DFT-PBEsol predicts that Ga substituting for Al (4-fold site) in La2Pd4ZnAl3 (C222) (1 in 9) has a DOS within ~0.4 eV of EF of 0.666 states/eV per atom. DFT-r2SCAN gives cubic CoPt7 (Fm-3m) a DOS within ~0.4 eV of EF of 0.978 states/eV per atom, a spin polarisation in the vicinity of the Fermi level of -15.36 %, a max. atomic spin moment ms of 2.353 μ_B and an enthalpy of mixing ΔH_mix with respect to pure Fm-3m cobalt and Fm-3m platinum of -86.58 meV atom⁻¹.